DFT results

hexagonal La₃AgSiS₇ (P6₃), neutral native La interstitial, periodic cell with 24 atoms; DFT (PBEsol); computed widest DOS gap near the Fermi level EF: 0.701 eV; computed energy gap between occupied and unoccupied states: 0.000 eV
trigonal Cu₃In₂AlO₆ (P3̄m1); DFT (PBEsol); computed widest DOS gap near the Fermi level EF: 0.515 eV; computed energy gap between occupied and unoccupied states: 0.515 eV
Mg2ZnO3 (P-3m1); r²SCAN+D4; computed widest DOS gap near the Fermi level EF: 3.955 eV; computed energy gap between occupied and unoccupied states: 3.955 eV
trigonal TiSnS₂Se₂ (P3m1), neutral S on the Sn site, periodic cell with 24 atoms; vdW-DF; computed widest DOS gap near the Fermi level EF: 0.253 eV; computed energy gap between occupied and unoccupied states: 0.253 eV
monoclinic strontium tungstate (C2/c); PBE0@PBE; computed widest DOS gap near the Fermi level EF: 6.962 eV; computed energy gap between occupied and unoccupied states: 6.962 eV
rhombohedral B₂AsSb (R3m); PBE0; computed widest DOS gap near the Fermi level EF: 2.099 eV; computed energy gap between occupied and unoccupied states: 2.099 eV
monoclinic SnGe₂C₃ (Cc), P-for-C substitution (site 2 of 3), 1/18 substitution; DFT (PBEsol); computed widest DOS gap near the Fermi level EF: 1.151 eV; computed energy gap between occupied and unoccupied states: 0.000 eV
Al4PAs2Sb (Pm); HSE06@PBE; computed widest DOS gap near the Fermi level EF: 1.356 eV; computed energy gap between occupied and unoccupied states: 1.356 eV
orthorhombic Ga₈PAs₆Sb (Pmm2); DFT (PBEsol); computed widest DOS gap near the Fermi level EF: 0.313 eV; computed energy gap between occupied and unoccupied states: 0.313 eV
rhombohedral Li₂PNO₆ (R32), Mn-for-Li substitution, 1/8 substitution; DFT (PBE) (remark: doubtful: the moment doesn't fit the electron count, so bands are partly filled on this k-mesh); computed widest DOS gap near the Fermi level EF: 1.460 eV; computed energy gap between occupied and unoccupied states: 0.000 eV
rhombohedral Ge₃Si₃N₈ (R3), neutral Ge-site vacancy, periodic cell with 28 atoms; DFT (PBE); computed widest DOS gap near the Fermi level EF: 2.179 eV; computed energy gap between occupied and unoccupied states: 0.000 eV
In4AsP3 (P-43m); PBEsol+D3; computed widest DOS gap near the Fermi level EF: 0.251 eV; computed energy gap between occupied and unoccupied states: 0.251 eV